When the (101) surface of LaB2C2 (space group P4/mbm) is calculated with PBEsol, the E$_{vac}$ − E$_F$ is 2.66 eV.
When CuGa$_2$Sc$_3$ (01$\bar{1}$1) (space group P$\bar{3}$m1) is calculated with r2SCAN, the E$_{vac}$ − E$_F$ is 3.43 eV.
We ran PBEsol on Al$_2$GaNi$_2$ (01$\bar{1}$1) (space group P$\bar{3}$m1) (no spin) and found that its E$_{vac}$ − E$_F$ is 4.43 eV.
We ran r2SCAN on the (20-1) surface of Lu2V2O7 (space group C2/m) and found that its E$_{vac}$ − E$_F$ is 3.68 eV.
When AgSe$_3$Sn$_2$ (11$\bar{2}$0) (space group P$\bar{3}$m1) is calculated with r2SCAN+rVV10, the E$_{vac}$ − E$_F$ is 4.64 eV.
We ran r2SCAN on BMo (1 1 0) (space group I4$_1$/amd) and found that its E$_{vac}$ − E$_F$ is 4.73 eV.
We ran r2SCAN on the (01-18) surface of Ag3PbF6 (space group R-3) and found that its E$_{vac}$ − E$_F$ is 5.81 eV.
When the (112) surface of GdIr2Si2 (space group P4/nmm) is calculated with r2SCAN+rVV10, the E$_{vac}$ − E$_F$ is 4.33 eV.